Calculated properties

When palladium(II) selenide (P42/m) is calculated with vdW-DF-cx (remark: doubtful: it includes the strain energy of another functional's geometry), the heat of formation is -0.22 eV per atom.
When ordered YTa0.5Nb0.5N2O (C2) is calculated with MACE-MPA-0+D3(BJ) (machine-learned potential), the heat of formation is -1.97 eV per atom.
When La4SnPbO10 (P2/m) is calculated with HSE, the heat of formation is -2.66 eV per atom.
When Zr2Zn3Al2Sn (F222) is calculated with GGA-PBEsol, the heat of formation is -0.43 eV per atom.
When HfCu2Al (P63/mmc) is calculated with PET-OMat-S (machine-learned potential), the heat of formation is -0.33 eV per atom.
When HfSnS3Se (Imm2) is calculated with GGA-PBEsol, the heat of formation is -0.92 eV per atom.
When strontium zinc tungstate (I4/m) is calculated with HSE, the heat of formation is -2.50 eV per atom.
We ran r2SCAN+SOC on indium diiodide (Pnna) (remark: doubtful: it includes the strain energy of another functional's geometry) and found that its heat of formation is -0.77 eV per atom.
We ran PET-OMat-S (machine-learned potential) on IrFe3Ru5 (Imm2) and found that its heat of formation is 0.08 eV per atom.
When ordered Sn2CdTe1.5S1.5 (Amm2) is calculated with r²SCAN, the heat of formation is -0.34 eV per atom.
When BaZn2Sb2 (P4/nmm) is calculated with BEEF-vdW (remark: doubtful: it includes the strain energy of another functional's geometry), the heat of formation is -0.46 eV per atom.
We ran PET-MAD-S 1.6 (machine-learned potential) on Ti4MoBi (C2/m) and found that its heat of formation is -0.12 eV per atom.